We ran r2SCAN on NiSr₂Ge₃ [Fmmm] and found that its resistivity times mean free path along worst axis is 51.8 ×10⁻¹⁶ Ω m².
When Al₃NiCa₂ [P6₃/mmc] is calculated with r2SCAN, the resistivity times mean free path along worst axis is 27.8 ×10⁻¹⁶ Ω m².
When Zn₄Au₂La [P4₂/mnm] is calculated with r2SCAN, the resistivity times mean free path along worst axis is 23.1 ×10⁻¹⁶ Ω m².
We ran r2SCAN on Fe₃MnTi₄ [P4/mmm] and found that its resistivity times mean free path along worst axis is 36.4 ×10⁻¹⁶ Ω m².
When Sc6CoCu5 [Immm] is calculated with r2SCAN, the resistivity times mean free path along worst axis is 20.1 ×10⁻¹⁶ Ω m².
When AlCo₆Ti [P4/mmm] is calculated with r2SCAN, the resistivity times mean free path along worst axis is 21.9 ×10⁻¹⁶ Ω m² and the spin polarisation of current is -10 %.
When MnIrPt6 [C2/m] is calculated with r2SCAN, the resistivity times mean free path along worst axis is 17.0 ×10⁻¹⁶ Ω m².
When Pd₉V₂Ti [P4/mmm] is calculated with r2SCAN, the resistivity times mean free path along worst axis is 52.3 ×10⁻¹⁶ Ω m².